When ordered MgAs₁.₇₅P₀.₂₅ (P1) is calculated with r2SCAN meta-GGA, the density is 3.425 g/cc, the mean nearest-neighbour distance is 2.441 Å, the a is 5.556 Å, the cell length b is 5.580 Å, the lattice constant c is 10.21 Å and the mean nearest-neighbour (NN) distance of phosphorus for a coordination number of 2 is 2.319 Å. When Lu₂SrBa₂O₅Te (I4/mmm) is calculated with HSE06 hybrid DFT, the density is 6.984 g/cc, the mean nearest-neighbour distance is 2.453 Å, the a is 6.148 Å, the lattice constant c is 23.14 Å, the mean nearest-neighbour (NN) distance of strontium for a coordination number of 4 is 2.568 Å and the mean nearest-neighbour (NN) distance of barium for a coordination number of 4 is 2.903 Å. When Al₇BSb₈ (Imm2) is calculated with HSE06 hybrid DFT, the density is 4.160 g/cc, the mean nearest-neighbour distance is 2.545 Å, the a is 8.576 Å, the cell length b is 10.56 Å, the lattice constant c is 10.35 Å and the mean nearest-neighbour (NN) distance of aluminum for a coordination number of 4 is 2.665 Å. We ran r2SCAN meta-GGA on Pb4ZnSn3Se4Te4 (C2/m) and found that its density is 7.126 g/cc, its mean nearest-neighbour distance is 2.987 Å, its a is 15.08 Å, its cell length b is 8.890 Å, its lattice constant c is 8.877 Å and its conventional unit-cell parameter β is 125.6 deg. When AlScAgLiSe₄ (I4̄) is calculated with DFT (PBEsol), the density is 4.216 g/cc, the mean nearest-neighbour distance is 2.461 Å, the a is 5.900 Å, the lattice constant c is 11.37 Å, the mean nearest-neighbour (NN) distance of aluminum for a coordination number of 4 is 2.396 Å and the mean nearest-neighbour (NN) distance of scandium for a coordination number of 4 is 2.559 Å. We ran r2SCAN meta-GGA on Zr4CuGa (P4/mcc) and found that its density is 6.975 g/cc, its mean nearest-neighbour distance is 2.770 Å, its a is 6.716 Å, its lattice constant c is 5.259 Å and its mean nearest-neighbour (NN) distance of copper for a coordination number of 10 is 2.798 Å. We ran r2SCAN meta-GGA on Ag₄Te₃SeS₂ (Cm) and found that its density is 6.055 g/cc, its mean nearest-neighbour distance is 2.524 Å, its a is 16.95 Å, its cell length b is 4.260 Å, its lattice constant c is 7.275 Å and its conventional unit-cell parameter β is 92.12 deg. We ran r2SCAN meta-GGA on GaZn₃Y₂La₂ (R3m) and found that its density is 6.041 g/cc, its mean nearest-neighbour distance is 3.156 Å, its a is 5.189 Å, its lattice constant c is 25.51 Å, its mean nearest-neighbour (NN) distance of lanthanum for a coordination number of 8 is 3.182 Å and its mean nearest-neighbour (NN) distance of yttrium for a coordination number of 8 is 3.182 Å.